Computed values

reaction Si2Cl6* → 2 SiCl3* on Ni/Si-terminated NiSi(111) precovered with 1.9 dmap per nm², 1.54 nm² cell, dmap: 1-dimethylamino-2-propoxide
functional: r2SCAN+rVV10//rev-vdW-DF2
remark: the same calculation in rev-vdW-DF2 missed its lab check on clean surfaces' barriers; the layer has a lower arrangement that the search missed; only an estimate, as no saddle converged; the clean surface's cell may differ in width; the clean surface's value is doubtful
change in apparent activation energy relative to the clean surface, both measured from the gas phase: 0.97 eV

amorphous InGaZnO_x (In/Ga/Zn molar ratio 1/4/1), Ga atom (bonded to 4 O; 3.41 Å from the defect) at an O vacancy (charge 0; the missing O was bonded to 1 In and 2 Ga; nearest metals In at 1.2 Å, Ga at 1.6 Å, Ga at 3.2 Å, Ga at 3.3 Å and Ga at 3.4 Å)
functional: DFT-r2SCAN
remark: not checked against measurements; a learned potential made the glass; includes a lasting rearrangement of the glass; with the core hole its sign may differ
Ga 1s binding energy shift without final-state effects, relative to the Ga average in the defect-free film: 0.05 eV
Ga 1s binding energy shift in the initial-state approximation, relative to the same atom without the defect: -0.20 eV

SiGe (F-43m) with Zn on 3.12% of the Si sites (7.3×10²⁰ cm⁻³), ordered alloy, periodic array of neutral dopants, at the undoped r2SCAN lattice
functional: DFT-r2SCAN
remark: the same calculation in HSE06 missed its lab check
rigid-band optical mass change on switching on spin-orbit coupling (undoped host at the same hole concentration): 5 %

SiO₂(101) (α-cristobalite, 4.9 single silanols/nm²), band of the Si-O stretch of OH bonded to Hf and Si (mixed with the motion of the slab's own bonds; bend of OH bonded to Si; 2 modes per cell) at the reacting site after the step O-HfCl3* + N2H4 → O-HfCl2(NHNH2)* + HCl (earlier: HfCl4 binds at O-H and loses Cl as HCl), 1.6 nm² surface cell
functional: DFT-PBEsol
remark: not checked against measurements; another conformer than in r2SCAN+rVV10; the product may have lower forms; less sure, as it couples to atoms that were held
IR intensity per cell from the dynamic dipole normal to the surface: 58 km/mol

gas-phase dissociative ionization e⁻ + Si(OMe)3(dmae) → Si(OMe)2(dmae) + OCH3⁺ (rearranged) + 2 e⁻, dmae: 2-dimethylaminoethoxo
functional: PBE0-D3(BJ)//ωB97X-D3(BJ)
remark: not checked against measurements
0 K thermochemical threshold energy: 12.18 eV

amorphous In-Zn oxide (In:Zn = 1:2), Zn atom (bonded to 4 O; to 3 O without the defect; 4.00 Å from the defect) at an O vacancy (charge +2; the missing O was bonded to 2 In and 2 Zn; nearest metals In at 2.4 Å, Zn at 2.5 Å, Zn at 2.7 Å, In at 2.8 Å and Zn at 2.9 Å)
functional: DFT-r2SCAN
remark: not checked against measurements; a learned potential made the glass; includes a lasting rearrangement of the glass; without the cell's charged background, about 0.2 eV higher per unit of positive charge; with the core hole its sign may differ
Zn 1s binding energy shift without final-state effects, relative to the Zn average in the defect-free film: 0.13 eV
Zn 1s binding energy shift in the initial-state approximation, relative to the same atom without the defect: -0.31 eV

WSe₂, struck W lattice atom, 2H polytype, 6-fold Se-coordinated, 150-atom supercell at 0 K, r2SCAN+rVV10 lattice constants, recoil ~3° off a bond axis, pointing towards that neighbour, 3° from the nearest bond direction, 131° from the c axis, impact parameter 0.1 Å to the Se atom 2.5 Å ahead, single trajectory at a 17.2 eV recoil
functional: RPBE on r2SCAN geometries
remark: not checked against measurements
stored defect energy after relaxation: 6.55 eV

a bilayer of GaSe-type GaInSe2 (Se-Ga-In-Se from the bottom) sliding from AbbA BaaB to AbbA CbbC stacking, sites lettered from the bottom, anions in capitals
functional: r2SCAN+rVV10
remark: not checked against measurements; rough, as the fitted sliding curve is poor; the shear stress is rough
peak interlayer shear stress (out of AbbA BaaB stacking): 272 MPa

heavily zinc-doped 3C-SiC (F-43m, doping concentration 1.5×10²¹ cm⁻³, 3.12% C-site substitution), periodic neutral impurities, r2SCAN lattice of the undoped host, spin-orbit coupling neglected
functional: HSE06 on r2SCAN geometries
remark: not checked against measurements; a negative gap means that bands overlap
theoretical occupied–unoccupied gap of the doped cell on the sampled k-grid: -0.029 eV

Cu (Fm3̄m), decohesion at a (111) layer of tin atoms substituting for copper, 1 Sn per 3 primitive in-plane unit cells (planar density 6.03 × 10¹⁴ cm⁻²), electrically neutral cell, cleaved between layers initially 2.06 Å apart, Sn on the relaxed fracture surface
functional: DFT-r2SCAN
q_Bader(Sn): 0.28 e
closest Sn-Cu contact: 2.613 Å
signed perpendicular distance Δz of Sn above the outermost atom of the host: 0.67 Å

unsupported ML h-BN, one impact of a neutral 25 eV Ar atom, incident along the normal, on a line that passes 0.71 Å from B at the top and 0.73 Å from N at the top, slab at 0 K
functional: r2SCAN molecular dynamics
remark: one trajectory, not a mean
max. Ar depth relative to the highest host atom (positive below, negative above): -0.79 Å
r_min(projectile–B) over the trajectory: 1.49 Å
r_min(projectile–N) over the trajectory: 1.79 Å
max. recoil KE of any B slab atom: 3.26 eV
max. recoil KE of any N slab atom: 7.19 eV

amorphous In-Zn oxide (In:Zn = 1:3), O atom (bonded to 1 In and 3 Zn; 2.79 Å from the defect) at an O vacancy with one H 2.4 Å away (charge -1; as H on metal; the missing O was bonded to 1 In and 3 Zn; the metals nearest to the vacant site are In at 1.7 Å, Zn at 1.8 Å, Zn at 2.0 Å, Zn at 2.3 Å and In at 3.3 Å)
functional: LAK on r2SCAN geometries
remark: such values missed their lab check; a learned potential made the glass; it may ionize in a larger cell; metals trap two of the electrons, and in HSE06 such forms are almost never as stable as charge +1
¹⁷O C_Q: 4.62 MHz